Simulation summary

CdAsP in P43212
functional: r2SCAN
ρ: 4.74 g/cc
decomposition energy (negative if stable): 26 meV per atom
atomisation energy per atom: 2.59 eV atom⁻¹